## CuFe4NiPd2 (P4/mmm)
EAM (force field) results
lowest optical phonon at the zone centre (negative if imaginary): 88.12 cm⁻¹

## GaPdTa6 (Pm-3)
PET-OMat-S (machine-learned potential) results
lowest optical phonon at the zone centre (negative if imaginary): 71.19 cm⁻¹

## Al3Ir2RuSc3 (P-62m)
PET-OMAD-S (machine-learned potential) results
lowest optical phonon at the zone centre (negative if imaginary): 89.93 cm⁻¹

## Ag7In (Pmmm)
PET-OMAD-S (machine-learned potential) results
lowest optical phonon at the zone centre (negative if imaginary): 70.15 cm⁻¹

## IrCu3Al4 (Cmmm)
MACE-MPA-0 (machine-learned potential) results
lowest optical phonon at the zone centre (negative if imaginary): 86.75 cm⁻¹

## Cl2Cs2F4Hf (C2/m)
DFT-r2SCAN results
lowest optical phonon at the zone centre (negative if imaginary): 26.94 cm⁻¹

## AgV7 (I4/mmm)
PET-OMAD-S (machine-learned potential) results
lowest optical phonon at the zone centre (negative if imaginary): 123.1 cm⁻¹

## BeNi2Si (P4/mmm)
DFT-HSE06 results
lowest optical phonon at the zone centre (negative if imaginary): 146.2 cm⁻¹

## AgAuCuSn2 (P3m1)
DFT-PBEsol results
lowest optical phonon at the zone centre (negative if imaginary): 42.75 cm⁻¹

## Cr3Fe2O12 (P21/c)
CHGNet 0.3.0 (machine-learned potential) results
remark: not the ground state
lowest optical phonon at the zone centre (negative if imaginary): 41.05 cm⁻¹

## AuAl3In2Se8 (P-4)
DFT-PBEsol results
lowest optical phonon at the zone centre (negative if imaginary): 16.69 cm⁻¹
onset of strong absorption (10 per μm): 2.265 eV
reflectance at 589 nm: 29.03 %
refractive index at 589 nm: 3.283
extinction coefficient at 589 nm: 0.400
refractive index at 193 nm: 1.883

## AlPd5Zn4 (P4/mmm)
PET-OMAD-S (machine-learned potential) results
lowest optical phonon at the zone centre (negative if imaginary): 61.90 cm⁻¹

## Ge2Pt2Y (P4/nmm), 9 GPa
DFT-r2SCAN results
lowest optical phonon at the zone centre (negative if imaginary): 57.19 cm⁻¹

## O8Pb2Zr3 (C2/m)
SevenNet-l3i5 (machine-learned potential) results
lowest optical phonon at the zone centre (negative if imaginary): 62.93 cm⁻¹

## CsLuTe2 (P63/mmc)
DFT-PBEsol results
lowest optical phonon at the zone centre (negative if imaginary): 26.10 cm⁻¹
mean electronic relative permittivity: 7.045
long-wavelength refractive index (mean over directions): 2.654

## BiCu3 (I4/mmm)
DFT (LDA) results
lowest optical phonon at the zone centre (negative if imaginary): 36.64 cm⁻¹

## B4MnV2 (Immm)
DFT-PBEsol results
lowest optical phonon at the zone centre (negative if imaginary): 212.7 cm⁻¹

## Al5Te6 (C2/m)
MACE-MPA-0 (machine-learned potential) results
lowest optical phonon at the zone centre (negative if imaginary): 47.53 cm⁻¹

## Mo5Nb2 (C2/m)
DFT-PBEsol results
lowest optical phonon at the zone centre (negative if imaginary): 133.3 cm⁻¹

## CaN2O8Ti (P-3)
DFT-PBEsol results
lowest optical phonon at the zone centre (negative if imaginary): 67.37 cm⁻¹
mean electronic relative permittivity: 4.769
long-wavelength refractive index (mean over directions): 2.184
birefringence (extraordinary less ordinary index): -0.072

## C9Si5Sn2 (R3m)
PET-OMat-S (machine-learned potential) results
lowest optical phonon at the zone centre (negative if imaginary): 62.53 cm⁻¹

## Ag2I4Mg (Cmmm)
PET-OMAD-S+D3(BJ) (machine-learned potential) results
lowest optical phonon at the zone centre (negative if imaginary): 25.57 cm⁻¹

## Au3InMg4 (R-3m)
DFT-PBEsol results
lowest optical phonon at the zone centre (negative if imaginary): 34.26 cm⁻¹

## CoNNbO (P4/nmm)
DFT-PBEsol results
lowest optical phonon at the zone centre (negative if imaginary): -193.8 cm⁻¹

## GeSe4Sn (P-42c)
DFT-PBEsol results
lowest optical phonon at the zone centre (negative if imaginary): 41.32 cm⁻¹

## C5H5NS3 (P-1)
PET-OMat-S+D3(BJ) (machine-learned potential) results
lowest optical phonon at the zone centre (negative if imaginary): 51.00 cm⁻¹

## TlY3 (Pm-3m)
HISS results
lowest optical phonon at the zone centre (negative if imaginary): 78.86 cm⁻¹

## RuScZr (Pmmm)
PET-OMat-S (machine-learned potential) results
lowest optical phonon at the zone centre (negative if imaginary): 80.54 cm⁻¹

## Pb4SeTe4Zn (Cm)
PET-MAD-S 1.6 (machine-learned potential) results
lowest optical phonon at the zone centre (negative if imaginary): 24.09 cm⁻¹

## BiHInTl (P3m1)
rev-vdW-DF2 results
lowest optical phonon at the zone centre (negative if imaginary): 35.49 cm⁻¹

## CaRhAs (P42/mmc)
SevenNet-l3i5 (machine-learned potential) results
lowest optical phonon at the zone centre (negative if imaginary): -92.96 cm⁻¹

## F4Sn (C2/c), 4 GPa
PET-OMat-S+D3(BJ) (machine-learned potential) results
lowest optical phonon at the zone centre (negative if imaginary): 114.6 cm⁻¹